* the reaction Ru(acac)2* + H* → Ru(acac)* + Hacac* on Ru(0001), Hacac: acetylacetone (enol), acac: acetylacetonate: r2SCAN+rVV10//rev-vdW-DF2 (remark: this method puts whole depositions too far uphill) reaction energy (each species adsorbed separately) 1.00 eV